Simulation summary

* amorphous SiO2 with 4.1 OH/nm², reaction O-H* + HfI4 → O-HfI3* + HI at a full inhibitor layer of trimethoxy(propyl)silane (bound by Si(nPr)(OMe)3 + H* → SiC5H13O2* + CH4O; 2.8 per nm²), less one molecule per cell,, supercell area of 1.45 nm²: optB88-vdW//r2SCAN+rVV10 (remark: not checked against measurements; one patch of a glass that a learned potential made; the slab has a lower form) transition-state energy (relative to the separated reactants) -0.82 eV, activation barrier (from the adsorbed state) 0.60 eV, shift of the transition-state energy by the inhibitor (inhibited less uninhibited surface, each at its best site) 0.05 eV, reaction energy (from the separated reactants to the adsorbed products) -1.21 eV, reaction energy (from the separated reactants to the separated products) -0.82 eV